Computed values

Formula & Space group & Case & Theory & Remark & Result \\
\hline
OsScCa$_2$O$_6$ (010) surface & P2$_1$/c, no. 14 & film 8.4 angstroms in thickness & HSE06 & not the ground state & surface energy σ 1.5 J/m^2 \\
ReMoS$_3$Se & Cm, no. 8 & - & HSE06+D3(BJ) & doubtful: it includes the strain energy of another functional's geometry & E$_f$ -0.7 eV atom⁻¹ \\